First-principles data

* SrB2S4 (Cccm, #66): PBEsol+D3 calculated band gap 2.23 eV
* Ta5CN4 (R-3m, #166), under 6 GPa pressure: HSE06 calculated band gap 0.00 eV
* V6CuTeSe (P-6, #174): HISS+SOC calculated band gap 0.00 eV
* Fe7Co2Al3 (Immm, #71), ordered, space group Immm, 33% unlike pairs: PBEsol+DMFT calculated band gap 0.00 eV
* ordered FeS0.25Te0.75 (P4mm, #99), +3% equibiaxial strain in (001): HSE06 calculated band gap 0.00 eV
* CoCrS2Br2, ultrathin sheet: r²SCAN calculated band gap 0.69 eV
* Na3Mg4Y (P4/mmm): PBEsol+SOC calculated band gap 0.00 eV
* C4H9NO2S (P-1, #2): GW (G₀W₀@PBEsol) calculated band gap 7.45 eV
* C4H5IN2O (P-1, #2): HISS+SOC calculated band gap 5.22 eV
* MoSn3Se8 (P3m1, #156): MS2 calculated band gap 0.00 eV
* ZrCu4Mg (F-43m, #216): r2SCAN-L calculated band gap 0.00 eV
* Cr5Al2C3 (R-3m, #166): BEEF-vdW calculated band gap 0.00 eV
* Ga6As3P2Sb (Cm, #8), +2% strain applied along the [001] axis: HSE06 calculated band gap 0.69 eV
* SnTe (Pnma, #62), -0.5% strain applied along the [010] axis: rev-vdW-DF2 calculated band gap 0.00 eV; vs lab value: unstrained SnTe (NaCl type, Fm-3m): band gap = 0.18 eV (at L)
* BiInF6 (P3): HSE06 (remark: doubtful: it relaxed to a cell whose proportions differ from the given one's by over 8%) calculated band gap 5.12 eV
* HfZr2Pt2NiAl3 (Cm, #8): HSE06 calculated band gap 0.00 eV
* gurimite (Ba3V2O8): r2SCANh calculated band gap 5.17 eV; vs lab value: optical gap = 4.0 eV (rhombohedral, fundamental absorption boundary, optical absorption)
* ScGa3C3 (P63/mmc): GW (G₀W₀@HSE06) calculated band gap 1.16 eV
* Zn2Cd4Se3Te3 (Cm, #8): HSE06 calculated band gap 1.40 eV
* B-Ta2O5 (C2/c): HSE06 calculated band gap 4.66 eV; vs lab value: Ta2O5 (phase not stated): band gap = 3.9 eV
* AuNbN2 (R-3m, #166): TM (remark: doubtful: the gap is so narrow that the bands may be crossed or inverted) calculated band gap 0.11 eV
* Ba2CoAuN (P4/mmm, #123): MGGAC calculated band gap 0.00 eV
* C6H6Br2As2O (P-1, #2): SOGGA11 calculated band gap 0.33 eV
* YCo2B2 (I4/mmm, #139), at the lattice parameters of YCo2P2: PBEsol calculated band gap 0.00 eV